Q: What does DFT-r2SCAN give for HfGaGe (space group Cmcm)?
A: The density ρ is 10.06 g/cm^3, the formation energy with respect to competing phases is 19 meV/atom, the E_coh is 4.85 eV per atom and the electronic DOS g(EF) is 0.36 per eV per atom.

Q: What does DFT-r2SCAN give for AuTl3Bi (space group C2/m)?
A: The density ρ is 11.68 g/cm^3, the formation energy with respect to competing phases is 26 meV/atom, the E_coh is 2.41 eV per atom and the electronic DOS g(EF) is 0.47 per eV per atom.

Task: estimate the r2SCAN+rVV10 result for Ca3ZnTe4 (space group P-43m).
Answer: density ρ 3.67 g/cm^3, formation energy with respect to competing phases 305 meV/atom and E_coh 3.57 eV per atom

Q: What does r2SCAN+U+rVV10 give for MgMo₂O₄ (space group Fd3̄m)?
A: The density ρ is 5.54 g/cm^3 and the formation energy with respect to competing phases is 6 meV/atom.

Q: What does DFT-r2SCAN give for Ba₃Sc₂Cr₂As₂O₅ (space group I4/mmm)?
A: The density ρ is 5.52 g/cm^3, the formation energy with respect to competing phases is -15 meV/atom, the E_coh is 5.42 eV per atom and the electronic DOS g(EF) is 0.32 per eV per atom.

Task: estimate the r2SCAN+rVV10 result for Nd₃Mg₂Sb₃ (space group P6₃/mcm).
Answer: density ρ 6.29 g/cm^3, formation energy with respect to competing phases 264 meV/atom and electronic DOS g(EF) 0.69 per eV per atom

Q: What does r2SCAN+U give for Mg₂Mn₃O₈ (space group C2/m)?
A: The density ρ is 4.31 g/cm^3 and the formation energy with respect to competing phases is 6 meV/atom.

Task: estimate the DFT-PBEsol result for manganese aluminium boride MAB phase.
Answer: density ρ 5.94 g/cm^3, formation energy with respect to competing phases -79 meV/atom and electronic DOS g(EF) 0.38 per eV per atom

Task: estimate the DFT-r2SCAN result for Hf₂ZrC₂ (space group C2/m).
Answer: density ρ 10.33 g/cm^3, formation energy with respect to competing phases -1 meV/atom, E_coh 7.68 eV per atom and electronic DOS g(EF) 0.35 per eV per atom

Q: What does DFT-r2SCAN give for stannite-type AZTS?
A: The density ρ is 4.78 g/cm^3, the formation energy with respect to competing phases is 20 meV/atom and the E_coh is 3.27 eV per atom.
In experiments on Ag2ZnSnS4 (pirquitasite, I-4), the density is 4.822 g/cm³ (calculated from X-ray cell, X-ray diffraction).

Task: estimate the DFT-r2SCAN result for CdAlSbSe (space group R3m).
Answer: density ρ 4.87 g/cm^3, formation energy with respect to competing phases -27 meV/atom and E_coh 2.98 eV per atom

Q: What does DFT-r2SCAN give for Ca₃YIn₄ (space group Im3̄m)?
A: The density ρ is 5.01 g/cm^3, the formation energy with respect to competing phases is 5 meV/atom, the E_coh is 3.09 eV per atom and the electronic DOS g(EF) is 0.46 per eV per atom.

Task: estimate the DFT-r2SCAN result for ordered MgSn₀.₅Ge₀.₅As₂ (space group I4̄).
Answer: density ρ 4.29 g/cm^3, formation energy with respect to competing phases 7 meV/atom and E_coh 3.13 eV per atom

Q: What does DFT-r2SCAN give for CdGaPS (space group P3m1)?
A: The density ρ is 4.53 g/cm^3, the formation energy with respect to competing phases is 41 meV/atom and the E_coh is 3.18 eV per atom.

Q: What does DFT-r2SCAN give for BaIrGe₃ (space group I4mm)?
A: The density ρ is 8.53 g/cm^3, the formation energy with respect to competing phases is -20 meV/atom, the E_coh is 4.72 eV per atom and the electronic DOS g(EF) is 0.34 per eV per atom.

Q: What does r2SCANh give for erbium borate (space group C2/c)?
A: The density ρ is 7.14 g/cm^3 and the formation energy with respect to competing phases is -64 meV/atom.